We ran vdW-DF2 on nickel trialuminide (NiAl₃) (C2/m, monoclinic) (+2% axial strain in the [100] direction) (remark: doubtful: it relaxed to a cell whose proportions differ from the given one's by over 8%) and found that its density of states within about 0.2 eV of the Fermi level is 0.458 states/eV per atom, its mean Fermi velocity is 6.723 10⁵ m/s, its energy relative to the unstrained cell is 1.483 meV/atom and its uniaxial stress, positive in tension is 1.075 GPa.

We ran PBEsol+D3 on Ag₅Sr (F4̄3m, cubic) and found that its density of states within about 0.2 eV of the Fermi level is 0.507 states/eV per atom.

We ran r²SCAN on CsCl-type LiPd and found that its density of states within about 0.2 eV of the Fermi level is 0.303 states/eV per atom and its mean Fermi velocity is 8.408 10⁵ m/s.

When GeLaZn (Imma, orthorhombic) is calculated with GGA-PBEsol, the density of states within about 0.2 eV of the Fermi level is 0.704 states/eV per atom, the shear modulus (Hill average) is 44.21 GPa, the Young's modulus (Hill average) is 110.6 GPa, the Drude plasma energy (mean over directions) is 3.114 eV, the resistivity times mean free path, ρλ (mean over directions) is 20.75 10⁻¹⁶ Ω m² and the Poisson's ratio (Hill average) is 0.251.

When In2GaAsP2 (Cm) is calculated with GGA-PBEsol, the density of states within about 0.2 eV of the Fermi level is 0.245 states/eV per atom, the shear modulus (Hill average) is 22.54 GPa, the Young's modulus (Hill average) is 58.08 GPa, the Poisson's ratio (Hill average) is 0.289, the longitudinal speed of sound in a polycrystal is 3.734 km/s and the transverse speed of sound in a polycrystal is 2.035 km/s.

When Al₂BiSbTe₄ (P2/m, monoclinic) is calculated with r²SCAN, the density of states within about 0.2 eV of the Fermi level is 0.441 states/eV per atom.

When FeB (P-6m2) (+2.25% biaxial strain in the (11-20) plane) is calculated with LDA, the density of states within about 0.2 eV of the Fermi level is 0.469 states/eV per atom, the mean Fermi velocity is 3.453 10⁵ m/s, the energy relative to the unstrained cell is 15.84 meV/atom and the mean in-plane stress, positive in tension is 14.28 GPa.

When Au₃Y₄Zn (P4/mmm, tetragonal) is calculated with HSE06, the density of states within about 0.2 eV of the Fermi level is 0.433 states/eV per atom.

When S₃Se₃Ti₂Zr (P3m1, trigonal) is calculated with r2SCAN+D3(BJ), the density of states within about 0.2 eV of the Fermi level is 0.135 states/eV per atom.

When AgCaSi₂Zn (I4̄m2, tetragonal) (biaxially strained by -1.5% in the (001) plane) is calculated with MS2, the density of states within about 0.2 eV of the Fermi level is 0.185 states/eV per atom.

We ran r2SCAN+SOC on Co₂RuSi₂ (I4/mmm, tetragonal) (biaxially strained by -1% in the (001) plane) and found that its density of states within about 0.2 eV of the Fermi level is 1.121 states/eV per atom.

When WTi2MoC4 (R3m) is calculated with HSE06, the density of states within about 0.2 eV of the Fermi level is 0.291 states/eV per atom.